Simulation summary

crystal; case; functional; remark; result
low-cristobalite SiO₂(101) carrying 4.9 single (Q³) SiOH groups per 100 Å²; reaction O-H* + SiMe(OMe)3 + MeNH2 → O-SiMe(OMe)2* + MeOH + MeNH2 (first ligand exchange), 1.63 nm² cell; r2SCAN+rVV10; -; Δμ_z per cell (z outward, surface after the step minus surface before, any gaseous product removed) 0.53 e Å
silicon (110) surface with one Si–H bond per top-layer atom; "reaction Si-H* + Si2Cl6 → Si-Si(SiCl3)Cl2* + HCl (ligand exchange on a hydrogen-ended surface; SiCl3 = trichlorosilyl), 1.25 nm² cell"; r2SCAN+rVV10; -; "outward dipole moment of the cell at the transition state relative to the unreacted surface -0.38 e Å; TS partial charge on the reacting H atom (Hirshfeld partitioning) -0.01 e; TS partial charge on the reacting Cl atom (Hirshfeld partitioning) -0.13 e; Δμ_z per cell (z outward, surface after the step minus surface before, any gaseous product removed) -0.33 e Å"
slab of Ge(110) whose top-layer atoms are each capped with one H; etch step (*Ge)(*GeH)2GeI + HI(g) → (*GeH)2GeI2 + *GeH (HI breaking the Ge-Ge back bond), 1.36 nm² cell; r2SCAN+rVV10; other bonds change too; out-of-plane dipole change per cell with the reaction products still adsorbed (relative to the surface before reaction, positive outwards) -0.17 e Å
chlorinated α-Al2O3(0001), with 5.1 terminal Cl and 5.1 bridging OH per nm²; reaction O-H* + InMe3 → O-InMe2* + CH4 (first ligand exchange), 1.37 nm² cell; r2SCAN+rVV10; -; Δμ_z per cell (z outward, surface after the step minus surface before, any gaseous product removed) 0.57 e Å